Computed values

| Formula | Space group | System | Method | Remark | Result |
|---|---|---|---|---|---|
| ScAlO3 perovskite | Pnma | Hf substituting for Sc, 25% Hf | mBJ | - | largest spin moment on one atom 0.395 μB |
| (110) Cu1 Fe2 Ni1 surface | P4/mmm | film 7.1 angstroms in thickness | vdW-DF-cx | - | net magnetic moment 1.55 μB/atom |
| Ge3 N8 Sn3 | C2 | - | GGA-PBEsol | - | mean electron effective mass 0.12 m_e |
| Pd2InSb | Pmn21 | - | GGA-PBEsol | - | formation energy -0.49 eV/atom |
| C2 Ge1 Si2 Sn1 | P3m1 | neutral Sn-on-C antisite defect (SnC) (next to 3 Si and 1 Sn), 24-atom host supercell, chemical potentials taken from the elemental phases | PW91 | doubtful: it includes the strain energy of another functional's geometry | formation energy 1.11 eV |
| (100) N1 Nb1 O1 surface | I4_1md | film 3.9 angstroms in thickness | HSE06@PBE | - | ionization energy 7.52 eV |
| Au1 Ni1 Sn1 | - | thin film exposing the (001) face, approximately 12 Å thick | GGA-PBEsol | - | theoretical band gap 0.00 eV |
| Mo4 S5 Se3 | P3m1 | neutral vacant S site (VS) (site 4 of 5), 36-atom supercell | PBE+D3(BJ) | - | mean outward shift of the defect site's first shell of neighbours 0.001 Å; largest shift of a host atom 0.076 Å |
| Bi2 Te3 | R-3m | atomically thin sheet, 2 ML | PET-OMat-S+D3(BJ) (machine-learned potential) | - | cleavage energy 0.41 J/m2 |
| W2TiMoO8 | Cm | - | GGA-PBEsol | - | density of states within about 0.4 eV of the Fermi level 0.282 states/eV per atom |
| PdPtTeSeS2 | - | sheet | GGA-PBE | doubtful | ionization energy 4.94 eV |
| Al5 As1 Sb4 | R3m | Sb-site Sn (SnSb) (site 4 of 4), 1-in-16 replacement | GGA-PBEsol | - | lattice constant a 4.285 Å; lattice constant c 52.88 Å; mean distance from the doped site to its 4 nearest neighbours 2.642 Å; change in volume per atom 0.017 % |
| (110) Ge1 O4 Sn1 surface | I4_1md | film 9.4 angstroms in thickness | GGA-PBE | - | theoretical smallest direct gap 1.555 eV |
| 2H-WSSe | P6_3mc | atomically thin sheet, 1 layer thick | PET-OMat-S+D3(BJ) (machine-learned potential) | - | cleavage energy 0.56 J/m2 |
| Cs2 F1 H5 Mn1 | I4mm | - | revPBE | doubtful: it includes the strain energy of another functional's geometry | formation energy -0.49 eV/atom |
| 1T-TiSe2 | - | atomically thin sheet, 5 ML | r2SCAN+D3(BJ) | - | work function 5.46 eV |
| (110) Na3 Pb2 surface | C2/m | film 15.2 angstroms in thickness | GGA-PBEsol | doubtful | density of states within about 0.2 eV of the Fermi level 0.496 states/eV per atom |
| In | R-3m | - | r2SCAN+D3(BJ) | - | density of states within about 0.2 eV of the Fermi level 0.385 states/eV per atom; mean Fermi velocity 15.79 10⁵ m/s |
| Al1 As1 Ga2 Sb2 | - | thin film exposing the (010) face, approximately 9 Å in thickness, {100}-oriented with respect to the parent tetragonal axes | LDA | - | theoretical smallest direct gap 0.738 eV |
| Cu3 Sn1 | P6_3/mmc | Sn-site In (InSn), 1-in-6 replacement | PBE+D3(BJ) | - | density of states within about 0.4 eV of the Fermi level 0.272 states/eV per atom |
| (11-20) Hf2 Lu1 Zr1 surface | P-6m2 | film 9.7 angstroms in thickness | GGA-PBE | - | theoretical band gap 0.00 eV |
| Mo1 S4 Ta1 | P-6m2 | S-site Cl (ClS) (next to 3 Ta), 1-in-16 replacement | PBE+D3(BJ) | - | lattice constant a 3.224 Å; lattice constant c 12.08 Å; mean distance from the doped site to its 3 nearest neighbours 2.538 Å; change in volume per atom 0.333 % |
| Pb4 S2 Se1 Te1 | R3m | Se-site Br (BrSe), 1-in-4 replacement | LDA | - | theoretical widest gap near the Fermi level 0.397 eV; theoretical gap between filled and empty levels 0.000 eV |
| (11-20) Ga1 In1 P1 Sb1 surface | R3m | film 4.3 angstroms in thickness | PBE+D3 | - | theoretical smallest direct gap 1.608 eV |